Simulation summary

formula	symmetry	case	lab value	method	remark	result
Co2AlSn	Fm-3m	-	-	r²SCAN	-	max. atomic moment 0.87 μ_B; net magnetization 0.32 T; magnitude of the spin polarisation of the Fermi-level density of states 25 %; ferromagnetic stabilization energy relative to the lowest competing magnetic order 56 meV per magnetic atom
Eu3InO	Pm-3m	-	-	r2SCAN+rVV10	the magnetic order is undecided	net spin moment 4.3 μB per atom
calcite-type GaBO3	R-3c	-	-	r²SCAN	-	crystal density 4.98 g cm⁻³; decomposition energy (negative if stable) -28 meV per atom; E_coh per atom 5.85 eV per atom
Y3Cu3Sb4 (211)	I-43d	-	-	r2SCAN+rVV10	may be polar	E_surf 1.3 J/m2
palladium phosphide sulfide	Pbcn	-	band gap = 1.4 eV (single crystal, 300 to 450 K, thermal gap, twice the activation energy, resistivity vs temperature), optical gap = 1.38 eV (single crystal, 298 K, optical transmission), density = 5.23 g/cm³ (single crystal, from lattice constants, X-ray diffraction)	HSE06+D3	-	theoretical direct band gap 1.97 eV; theoretical band-gap energy (incl. SOC) 1.75 eV; crystal density 5.44 g cm⁻³; decomposition energy (negative if stable) -68 meV per atom
lithium cadmium vanadate	Cmcm	-	-	r²SCAN	-	B0 97 GPa
MgZrGa2	P4/mmm	-	-	r²SCAN	-	formation enthalpy -0.5 eV per atom
Zr3RuO (010)	Cmcm	-	-	LDA	-	E_surf 1.7 J/m2
TbInGe2O7	C2	-	-	r²SCAN	-	Wulff shape elongation 1.022; flatness of the minimum-surface-energy crystal shape 1.14
Ca2Fe7O11 (20-5)	C2/m	-	-	r²SCAN	about 1.3 eV less on a face of like energy	semi-local DFT electron affinity (EA) 4.26 eV; ionisation potential from a semi-local functional 4.56 eV
CdAl2SnAs4	I-42m	-	-	HSE06+D3	-	formation enthalpy -0.3 eV per atom
K4Sn3Se8	Ccce	(110) surface	-	r2SCAN+rVV10	-	E_surf 0.3 J/m2